DFT results

r2SCAN gives Al4InTi5 (P4/mmm) an energy of formation of -0.40 eV/atom.

r2SCAN gives Al2Zn15Mg2 (R-3m) an energy of formation of -0.01 eV/atom.

r2SCAN gives InMgSc (P3m1) an energy of formation of -0.34 eV/atom.

r2SCAN gives MoCsSbO6 (Ima2) an energy of formation of -1.99 eV/atom.

r2SCAN+rVV10 gives C5H13KN2O9P2 (P-1) an energy of formation of -0.97 eV/atom.

r2SCAN gives Sn (P63/mmc) an energy of formation of 0.25 eV/atom. When Sn (gray tin, Fd-3m) is measured, the formation enthalpy is -2.1 kJ/mol (298.15 K, relative to white tin).

r2SCAN gives Co2ZrHf2 (P4/mbm) an energy of formation of -0.15 eV/atom.

r2SCAN+rVV10 predicts that C6H6Cl2N2OPd (P21/c) has an energy of formation of -0.20 eV/atom.

r2SCAN gives GaAuRhLa2 (P21/m) an energy of formation of -0.81 eV/atom.

r2SCAN predicts that Zr3Se (P42/n) has an energy of formation of -0.79 eV/atom.

r2SCAN gives Ca3SrF8 (Pm-3m) an energy of formation of -4.23 eV/atom.

r2SCAN+U predicts that TiCs3F6 (Immm) has an energy of formation of -3.32 eV/atom.

r2SCAN predicts that MgRuBi (I4/mmm) has an energy of formation of -0.14 eV/atom.

r2SCAN+rVV10 gives TiI3Br (P21/m) an energy of formation of -0.95 eV/atom.

r2SCAN gives IrTi6Sb (Pm-3) an energy of formation of -0.51 eV/atom.

r2SCAN predicts that Al2Au2MgBa (P-3m1) has an energy of formation of -0.63 eV/atom.

r2SCAN+rVV10 predicts that SnCa2BaI8 (P2/m) has an energy of formation of -1.51 eV/atom.

r2SCAN predicts that K3(O2)2Cl (Immm) has an energy of formation of -1.23 eV/atom.

r2SCAN+U+rVV10 predicts that Rb3Fe2Cl9 (P-3m1) has an energy of formation of -1.63 eV/atom.

r2SCAN gives Mn2Dy (Cmcm) an energy of formation of -0.09 eV/atom.

r2SCAN predicts that ZnPd2Mn (I4/mmm) has an energy of formation of -0.57 eV/atom.

r2SCAN predicts that Sn2CoTa6 (P-62m) has an energy of formation of -0.04 eV/atom.

r2SCAN gives MnCu3Se4 (I-42m) an energy of formation of -0.35 eV/atom.

r2SCAN+rVV10 gives NiBiTe (P3m1) an energy of formation of -0.17 eV/atom.